Computed values

a calculation of effective masses (r2SCAN on HSE06+D3's structure, without spin-orbit coupling) run on beta-stannous sulfide finished: direction-averaged hole mass = 0.09 mₑ, conduction-band density of states effective mass = 0.34 mₑ, electron effective mass in the lightest direction = 0.08 mₑ, heaviest principal electron mass = 0.77 mₑ, energy of the next band above the CBM at the same k-point, relative to the CBM = 3.39 eV, DOS effective mass md* for holes = 0.21 mₑ; vs lab value: SnS (orthorhombic, Pnma): hole mass = 0.95 m_e (density-of-states), electron mass = 0.45 m_e (density-of-states)